We ran DFT-r2SCAN on hafnium titanate (P2/c) (remark: without LO-TO splitting) and found that its ω_max(Γ) is 822 1/cm.
When HfSn2S6 (P-3m1) is calculated with rev-vdW-DF2 (remark: without LO-TO splitting), the ω_max(Γ) is 345 1/cm.
When TaGe2 (P6222) (at 20 GPa) is calculated with DFT-r2SCAN (remark: without LO-TO splitting), the ω_max(Γ) is 289 1/cm.
When AlB3N3Sb (R3m) is calculated with DFT-PBEsol (remark: without LO-TO splitting), the ω_max(Γ) is 1208 1/cm.
We ran HSEsol on Rh2In2Sn intermetallic (P-3m1) ((0001)-plane biaxial strain: -1.5%) (remark: without LO-TO splitting) and found that its ω_max(Γ) is 221 1/cm.
We ran DFT-r2SCAN on GeSi4 (I-4m2) (at 1.5 GPa) (remark: without LO-TO splitting) and found that its ω_max(Γ) is 510 1/cm.
When HgGa4P4Se (R3m) is calculated with DFT-PBEsol (remark: without LO-TO splitting), the ω_max(Γ) is 369 1/cm.
When Ba5Ta4O15 (P-3m1) (+0.8% uniaxial strain along [1-100]) is calculated with DFT-PBEsol (remark: without LO-TO splitting), the ω_max(Γ) is 848 1/cm.
When KCaBr3 (Cmcm) (-2.25% biaxial strain in the (001) plane) is calculated with WC (remark: without LO-TO splitting), the ω_max(Γ) is 224 1/cm.
We ran SevenNet-l3i5 (machine-learned potential) on Mg2Zn2SnSiO8 (C2/m) (remark: without LO-TO splitting) and found that its ω_max(Γ) is 669 1/cm.
When the zinc aluminum tin nitride ZnAl2SnN4 (I-42m) is calculated with DFT-HSE06 (remark: without LO-TO splitting), the ω_max(Γ) is 705 1/cm.
We ran N12 on AlB2-type VB2 (P6/mmm) (+1.5% uniaxial strain along [0001]) (remark: without LO-TO splitting) and found that its ω_max(Γ) is 934 1/cm.
When the titanium tantalum silicide Ti3Ta3Si4 (Amm2) is calculated with PET-OMAD-S (machine-learned potential) (remark: without LO-TO splitting), the ω_max(Γ) is 477 1/cm.
When Cd4SnS4Te (R3m) is calculated with DFT-r2SCAN (remark: without LO-TO splitting), the ω_max(Γ) is 256 1/cm.
We ran SevenNet-0 (machine-learned potential) on CaMg2P2O8 (R-3) (remark: without LO-TO splitting) and found that its ω_max(Γ) is 1135 1/cm.
We ran DFT-r2SCAN on CuNbO3 (C2/m) (+3% biaxial strain in the (100) plane) (remark: without LO-TO splitting) and found that its ω_max(Γ) is 886 1/cm.
We ran DFT-r2SCAN on the cesium potassium gold fluoride CsKAu2F8 (Imm2) (with the lattice vectors of CsRbAu2F8) (remark: without LO-TO splitting) and found that its ω_max(Γ) is 588 1/cm.
We ran DFT-r2SCAN on the barium titanium manganese selenide Ba2TiMnSe6 (P-3m1) ((0001)-plane biaxial strain: +0.75%) (remark: not the ground state; without LO-TO splitting) and found that its ω_max(Γ) is 301 1/cm.
We ran DFT-PBEsol on strontium hexafluoroplumbate (P312) (remark: without LO-TO splitting) and found that its ω_max(Γ) is 520 1/cm.
When NaGeH (P2_1/m) (with the lattice vectors of NaSnH) is calculated with AM05 (remark: without LO-TO splitting), the ω_max(Γ) is 1569 1/cm.
When L12 Pt3Sn ((111)-plane biaxial strain: +0.5%) is calculated with DFT-r2SCAN (remark: without LO-TO splitting), the ω_max(Γ) is 169 1/cm.
We ran optB88-vdW on VIr2Rh intermetallic (P4/mmm) (remark: without LO-TO splitting) and found that its ω_max(Γ) is 216 1/cm.
We ran PET-OMat-S+D3(BJ) (machine-learned potential) on rutile SnO2 (P42/mnm) (-2.4% biaxial strain in the (100) plane) (remark: without LO-TO splitting) and found that its ω_max(Γ) is 743 1/cm. When unstrained SnO2 (rutile, P42/mnm) is measured, the highest zone-centre phonon is 776 cm⁻¹ (B2g Raman).
When the tantalum niobium silicide Ta2NbSi2 (P4/mbm) is calculated with PET-OMAD-S (machine-learned potential) (remark: without LO-TO splitting), the ω_max(Γ) is 465 1/cm.
When Ir4P4Te3S (R3) (+3% biaxial strain in the (0001) plane, other dimensions held) is calculated with DFT-HSE06 (remark: without LO-TO splitting), the ω_max(Γ) is 390 1/cm.
When Pb2Si3C4Ge (I-4m2) (with the lattice vectors of Sn2Si3C4Ge) is calculated with DFT-HSE06 (remark: without LO-TO splitting), the ω_max(Γ) is 734 1/cm.
We ran DFT-r2SCAN on the europium palladium copper phosphide Eu2PdCuP2 (P-6m2) (with the lattice vectors of Ca2PdCuP2) (remark: without LO-TO splitting) and found that its ω_max(Γ) is 360 1/cm.
We ran HISS on the silver tin antimonide AgSnSb2 (Cmmm) (remark: without LO-TO splitting) and found that its ω_max(Γ) is 126 1/cm.
When L12 VRh3 (uniaxial strain ∥ [001]: +1.2%) is calculated with DFT (LDA) (remark: without LO-TO splitting), the ω_max(Γ) is 238 1/cm.
We ran DFT-r2SCAN on the scandium gallium nitride Sc3GaN4 (C2/m) (remark: without LO-TO splitting) and found that its ω_max(Γ) is 659 1/cm.
We ran DFT-HSE06 on the calcium magnesium arsenide CaMg5As4 (P-3m1) (-4.5% biaxial (10-10) strain at constant perpendicular cell length) (remark: without LO-TO splitting) and found that its ω_max(Γ) is 318 1/cm.
When the scandium hafnium titanium carbide ScHfTi2C4 (P2/m) is calculated with DFT-PBEsol (remark: without LO-TO splitting), the ω_max(Γ) is 693 1/cm.